First-principles data

crystal & system & method & Si–Cl separation at the saddle point for the bond that forms [Å] & Hf–H separation at the saddle point for the bond that forms [Å] & Si–H separation at the saddle point for the bond that breaks [Å] & Hf–Cl separation at the saddle point for the bond that breaks [Å] & lower limit on the imaginary-mode wavenumber at the TS [cm⁻¹] & ZPE(TS) − ZPE(separated reactants) [eV] \\
\hline
Si(100)-(2×1), with one H on each dimer atom & reaction Si-H* + HfCpCl3 → Si-Cl* + HfH(C5H5)Cl2 (HfCpCl3 = trichloro(cyclopentadienyl)hafnium), 1.18 nm² cell & r²SCAN+rVV10 & 2.21 & 1.92 & 2.00 & 2.67 & 43 & -0.01 \\